Computed values

With HISS, we obtain for the (001) Nb1 O4 V1 surface [I4$_1$/a] (film thickness 5.1 Å) a VBM depth below vacuum of 7.10 eV. Calculations on the (100) H1 K1 Pd1 surface [Cmcm] (film thickness 8.2 Å) with DFT (LDA) yield a VBM depth below vacuum of 3.56 eV. With r2SCAN+D4, we obtain for the (11$\bar{2}$0) Au1 Ba2 Br1 O2 surface [R$\bar{3}$m] (film thickness 4.3 Å) a VBM depth below vacuum of 3.54 eV. With r2SCAN+rVV10, we obtain for the (100) orthorhombic perovskite BiInO$_3$ surface [Pna2$_1$] (film thickness 11.9 Å) a VBM depth below vacuum of 6.23 eV. With DFT-PBEsol, we obtain for the (11$\bar{2}$0) ordered Mg$_{0.4}$Cd$_{0.6}$Se$_{0.6}$Te$_{0.4}$ surface [R3m] (film thickness 6.6 Å) a VBM depth below vacuum of 5.57 eV. Calculations on the (010) surface of CsZnInP2 [C2/m] (8.3 Å film) with DFT-r2SCAN yield a VBM depth below vacuum of 3.79 eV. With SG4, we obtain for the (11$\bar{2}$0) Ba1 F6 Ni1 surface [R$\bar{3}$m] (film thickness 7.3 Å) a VBM depth below vacuum of 8.29 eV. With mTASK, we obtain for a 2D sheet of ordered Hf$_{0.8}$Zr$_{0.2}$S$_{0.8}$Se$_{1.2}$ [Cm] (number of layers: 1) a VBM depth below vacuum of 6.19 eV. Calculations on the (010) Ac1 C1 F1 N2 surface [P2$_1$/m] (film thickness 6.2 Å) with r2SCAN+SOC yield a VBM depth below vacuum of 4.89 eV. Calculations on the (010) ordered GaP$_{0.2}$As$_{0.6}$Sb$_{0.2}$ surface [Imm2] (film thickness 4.0 Å) with DFT (LDA) yield a VBM depth below vacuum of 4.87 eV. With DFT-HSE06, we obtain for the (100) surface of Li3ClI2 [Imm2] (4.3 Å film) a VBM depth below vacuum of 7.58 eV. With DFT (LDA), we obtain for the (100) As2 Ga1 In5 Sb4 surface [C2] (film thickness 6.7 Å) a VBM depth below vacuum of 4.85 eV.